DFT results

formula	symmetry	system	method	remark	result
Ti$_{2}$Rh	#63	(001) surface plane, 4.3 Å film	PBEsol	-	electronic density of states near the Fermi level (within about 0.2 eV) 1.386 states/eV per atom
Sr$_{2}$PdAg	#225	(110) surface plane, 10.6 Å film	rev-vdW-DF2	-	electron work function 2.6 eV
W2Mo2P5As3	Cm	neutral P vacancy (next to 2 Mo, 1 P and 2 W), 36-atom cell, from the pure elements	PBEsol	-	formation energy 3.8 eV
LaYBiSc$_{3}$O$_{9}$	#8	-	r2SCAN	-	average distance between Y and its 7 nearest neighbours 2.351 Å; average distance between Bi and its 7 nearest neighbours 2.461 Å
Heusler NbCo$_{2}$Ga	-	(110) surface plane, 4.2 Å film	r2SCAN	doubtful	surface energy 2.4 J m⁻²
Ca3Mg4Y2	P-3m1	-	LDA	-	electronic density of states near the Fermi level (within about 0.2 eV) 1.047 states/eV per atom
Ag$_{4}$Hg$_{2}$Sn$_{2}$SOTe$_{6}$	#8	-	SevenNet-0 (machine-learned potential)	-	mean atomic volume 31 Å3/atom
CoPt$_{2}$Cu	-	slab cut parallel to the (110) plane, about 8 Å thick, with Ir for the outermost Co	HSE06	-	theoretical energy gap 0.0 eV
CaCdPH	#186	(11$\bar{2}$0) surface plane, 10.5 Å film	PET-MAD-S 1.6 (machine-learned potential)	-	surface energy 0.8 J m⁻²
CsTlIn$_{2}$I$_{4}$	#10	neutral vacancy on the In sublattice (site 1 of 2), 32-atom cell	r2SCAN0	-	theoretical energy gap between occupied and unoccupied states 0.000 eV; highest spin moment of any atom 0.092 μB
KInF$_{3}$	#148	-	r2SCAN+D3(BJ)	doubtful: it includes the strain energy of another functional's geometry	enthalpy of formation -2.7 eV/atom
Lu$_{5}$ScIrO$_{12}$	#1	-	HSE06	-	enthalpy of formation -3.0 eV/atom